DFT results

Formula; Case; Functional; Remark; Share of the named motion in the band [%]
low-cristobalite SiO2(101) (single-silanol coverage: 4.9 nm⁻²); "band of the wag of CH2 bonded to two C (mixed with the bend of CH bonded to two C and Ru; the higher in wavenumber of 2 such; one mode per cell) at the reacting site after the step Ru(chd)(CO)3 → Ru(chd)(CO)2* + CO (chd = 1,3-cyclohexadiene), cell area 1.6 nm²"; r2SCAN+rVV10; the product may have lower forms; 60